Calculated properties

DFT (r2SCAN) gives Se substituting for S in Ti2InS (R3m) (1 in 7) a density of states N(E) averaged over approximately E$_{F}$ ± 0.4 eV of 0.734 states/eV per atom.
vdW-DF2 gives TaSi$_{2}$ (#153) a density of states N(E) averaged over approximately E$_{F}$ ± 0.4 eV of 0.296 states/eV per atom.
DFT (PBEsol) gives a neutral Ge vacancy (site 3 of 8) in ordered Sn$_{0.2}$Ge$_{0.8}$ (#8) (supercell of 30 atoms) (remark: doubtful: a label or description may not fit the structure that was computed) a density of states N(E) averaged over approximately E$_{F}$ ± 0.4 eV of 0.240 states/eV per atom.
DFT (r2SCAN) gives a neutral Al vacancy (site 1 of 3) in Y$_{4}$PtAl$_{3}$ (#25) (supercell of 32 atoms) a density of states N(E) averaged over approximately E$_{F}$ ± 0.4 eV of 0.765 states/eV per atom.
HSE12s predicts that neutral H in an interstitial position in CsLiHgF$_{6}$ (#149) (supercell of 27 atoms) (remark: doubtful: the cells may differ in a second way, such as a distortion that only some of them made, so their differences needn't come from the stated change) has a density of states N(E) averaged over approximately E$_{F}$ ± 0.4 eV of 0.290 states/eV per atom.
DFT (PBEsol) gives a neutral B vacancy in Ru$_{2}$NiB$_{2}$ (#127) (supercell of 40 atoms) a density of states N(E) averaged over approximately E$_{F}$ ± 0.4 eV of 0.639 states/eV per atom.
DFT (r2SCAN) predicts that F replacing O in ScO (#194) (1 in every 18 substituted) has a density of states N(E) averaged over approximately E$_{F}$ ± 0.4 eV of 0.347 states/eV per atom.
DFT (r2SCAN) predicts that Tl substituting for Ga in ZrAuGaSn (Pmmm) (1 in 8) has a density of states N(E) averaged over approximately E$_{F}$ ± 0.4 eV of 0.411 states/eV per atom.
DFT (PBEsol) predicts that a neutral Ag vacancy (site 2 of 3) in Ag5Al (P4/mmm) (24-atom cell) has a density of states N(E) averaged over approximately E$_{F}$ ± 0.4 eV of 0.298 states/eV per atom.
DFT (PBEsol) gives Co replacing Pt (4-fold site) in Sr$_{2}$Pt$_{3}$ZnGe$_{4}$ (#115) (16.7% Co doping) a density of states N(E) averaged over approximately E$_{F}$ ± 0.4 eV of 0.509 states/eV per atom.
DFT (PBEsol) gives Fe$_{5}$Ag$_{2}$Pt$_{2}$Ni (#25) a density of states N(E) averaged over approximately E$_{F}$ ± 0.4 eV of 0.774 states/eV per atom, a degree of spin polarisation around E$_{F}$ of -54.56 % and a maximum site-projected spin moment of 2.864 Bohr magnetons.
r2SCAN+SOC gives Ru2ZnO6 (P42/mnm) (remark: doubtful: the average over energy may be far from the value at the Fermi level itself, and can even change the other way) a density of states N(E) averaged over approximately E$_{F}$ ± 0.4 eV of 0.558 states/eV per atom.
DFT (LDA) predicts that UPd2Ga (Pnma) has a density of states N(E) averaged over approximately E$_{F}$ ± 0.4 eV of 1.935 states/eV per atom, a degree of spin polarisation around E$_{F}$ of 65.23 % and a maximum site-projected spin moment of 1.762 Bohr magnetons.
OFR2 gives N replacing C in LaMo$_{2}$Si$_{2}$C (#123) (25% N doping) a density of states N(E) averaged over approximately E$_{F}$ ± 0.4 eV of 0.518 states/eV per atom.
r2SCAN+SOC gives a neutral Sc vacancy (next to 4 Ag and 9 Sc) in Sc$_{4}$RuAg (#123) (supercell of 24 atoms) a density of states N(E) averaged over approximately E$_{F}$ ± 0.4 eV of 0.888 states/eV per atom.
DFT (r2SCAN) gives Hf replacing U in USi$_{3}$ (#221) (12.5% Hf doping) a density of states N(E) averaged over approximately E$_{F}$ ± 0.4 eV of 0.682 states/eV per atom.
optPBE-vdW predicts that neutral O in an interstitial position in La$_{8}$SiBi$_{5}$ (#82) (supercell of 28 atoms) has a density of states N(E) averaged over approximately E$_{F}$ ± 0.4 eV of 0.841 states/eV per atom.
BLYP gives Mg$_{8}$Pt$_{2}$Bi$_{3}$ (#65) a density of states N(E) averaged over approximately E$_{F}$ ± 0.4 eV of 0.329 states/eV per atom.
DFT (r2SCAN) predicts that Zr replacing Sc (site 2 of 5) in Sc$_{12}$FeAl$_{3}$ (#123) (1 in every 24 substituted) (remark: doubtful: the cell isn't fully relaxed) has a density of states N(E) averaged over approximately E$_{F}$ ± 0.4 eV of 0.965 states/eV per atom, a degree of spin polarisation around E$_{F}$ of 30.49 %, a total spin magnetic moment of the cell of 6.93 Bohr magnetons and a maximum site-projected spin moment of 3.128 Bohr magnetons.
DFT (r2SCAN) gives Ga replacing Co (next to 9 Co and 3 Pd) in MnFe$_{2}$Co$_{4}$Pd$_{2}$ (#156) (6.25% Ga doping) a density of states N(E) averaged over approximately E$_{F}$ ± 0.4 eV of 0.792 states/eV per atom, a degree of spin polarisation around E$_{F}$ of -57.18 %, a total spin magnetic moment of the cell of 65.34 Bohr magnetons and a maximum site-projected spin moment of 3.272 Bohr magnetons.
TM predicts that Au replacing Rh (site 1 of 3) in Zr$_{3}$MoRh$_{2}$ (#164) (1 in every 12 substituted) has a density of states N(E) averaged over approximately E$_{F}$ ± 0.4 eV of 0.605 states/eV per atom.
DFT (r2SCAN) gives CaLaPt$_{4}$ (#216) a density of states N(E) averaged over approximately E$_{F}$ ± 0.4 eV of 0.564 states/eV per atom.
DFT (r2SCAN) predicts that neutral H in an interstitial position in Y$_{3}$PdIn$_{2}$Al$_{3}$ (#157) (supercell of 27 atoms) has a density of states N(E) averaged over approximately E$_{F}$ ± 0.4 eV of 0.312 states/eV per atom.
v2-sregTM gives TaNb5As2P4 (Cm) a density of states N(E) averaged over approximately E$_{F}$ ± 0.4 eV of 0.242 states/eV per atom.